First-principles data

Within rev-vdW-DF2, Se$_4$Te$_2$Ti$_2$Zr (space group P$\bar{3}$m1, #164) (with the lattice vectors of Hf$_2$ZrSe$_4$Te$_2$) is found to have a calculated bandgap of 0.00 eV.
A two-dimensional (2D) nanosheet of S$_4$Se$_2$Sn$_3$ (+0.75% in-plane biaxial strain) was studied in PBEsol (remark: doubtful), where its m$_e$* equals 0.35 mₑ.
Ga$_3$N$_8$Sc$_5$ (space group C222, #21) was studied in TASK, where its calculated bandgap equals 1.99 eV.
Within PET-OMat-S (machine-learned potential), CuKPRb (space group P2$_1$/m, #11) is found to have a lowest optical phonon frequency at Γ (imaginary shown as negative) of 56.50 cm⁻¹.